compound	system	theory	¹⁷O isotropic hyperfine coupling constant [MHz]	A_dip(¹⁷O) (A∥ = A_iso + 2A_dip) [MHz]	Voronoi spin population of the atom [electrons]
monoclinic hafnium oxide	W_Hf–La_Hf, charge 0, spin 1/2, about C1 symmetry, nucleus: O with 3 Hf at 2.09 to 2.39 Å, 1 W at 2.17 Å and 1 O at 2.32 Å, 2.17 Å from the atom with the most spin	DD-PBE0 on HSE06 geometries	-0.24	-3.22	0.025